DFT results

Formula, Space group, Case, Functional, Remark, Result
ordered Ge0.75Si0.25, P21/m, "(0 0 1) face, 13.0 Å slab, dangling bonds saturated with H", PET-OMat-S+D3(BJ) (machine-learned potential), -, surface formation energy with respect to the bulk and H2 molecules 0.392 J m⁻²
Mg3MnN3, P-3, "neutral H in an interstitial position (H(i)), 42-atom supercell", DFT-PBEsol, -, largest atomic shift in the host crystal 0.079 Å
SnGeSSe, Pmmn, "(1 0 0) face, film thickness 4.0 Å", DFT-PBEsol, -, calculated band gap 1.11 eV
Al2BP3, -, "(100) thin film, ~7 Å thick, indexed on the ordered crystal's axes, outermost P replaced by N", DFT-HSE06, -, calculated lowest direct bandgap 1.570 eV
Ti4Mn4Co4Sn3Ge, P-43m, -, SOGGA, -, formation energy referenced to the F-43m phases of TiMnCoGe and TiMnCoSn 11.96 meV/atom
PtAl4Si, P4/mmm, "Bi substituting for Si, 1 in 4", DFT-HSE06, -, density of states within about 0.4 eV of the Fermi energy 0.232 states/eV per atom
tetragonal CsO2, I4/mmm, "neutral N interstitial, 24-atom cell", DFT-PBEsol, -, density of states within about 0.4 eV of the Fermi energy 1.181 states/eV per atom
Sr2PbSnO6, P21/c, "(0 1 0) face, film thickness 5.9 Å", HISS, -, electron affinity 3.36 eV
V3Mo3Sb2, R32, "(10-10) surface, 10.1 Å film", DFT-HSE06, doubtful: it includes the strain energy of another functional's geometry, surface energy 2.22 J m⁻²
Sr2CrNbO6, C2/m, "neutral vacant O site (Va(O)) (5-fold site), 30 atoms per supercell, pure elements as reference", DFT-r2SCAN, not the ground state, formation energy E_f 5.97 eV
Pb6S5Te, P2/m, -, r2SCAN+rVV10, doubtful, conduction-band effective mass 0.16 m₀
Ba2CoN2, I4/mmm, "(001) surface, 12.7 Å film", DFT-r2SCAN, doubtful, orbital moment m_orb of the most strongly magnetic element 0.106 Bohr magnetons